Simulation summary

| compound | space group | theory | result |
|---|---|---|---|
| monoclinic BiBa2Te4 | C2/m | r²SCAN+rVV10 | reflectance at 450 nm 35 %; reflectance at 550 nm 46 %; reflectance at 633 nm 50 %; reflectance at 650 nm 50 % |
| cubic IrCoTi2 | Fm-3m | DFT-r2SCAN | Co-site μ_spin magnitude (incl. SOC) 1.63 μB; net spin magnetic moment including spin–orbit interaction 1.69 μB per formula unit |